{"formula": "amorphous HfO2 with 6.7 OH/nm²", "case": "reaction O-H* + LaCp3 → O-La(C5H5)2* + CpH (LaCp3 = tris(cyclopentadienyl)lanthanum) at a full inhibitor layer of aniline (bound by aniline + OH* → C6H6N* + H2O; 4.2 per nm²), at a gas pressure of 10 Pa, in a 1.19 nm² simulation cell", "xc": "transition-state theory on ωB97M-V//r2SCAN+rVV10", "remark": "not checked against measurements; a surface atom is drawn up, over an unknown barrier; an unconfirmed saddle; one patch of a glass that a learned potential made; with estimated vibrations", "log10 of the first-order rate constant for reaction of the adsorbed species, in s⁻¹, at 250 °C": -18.5}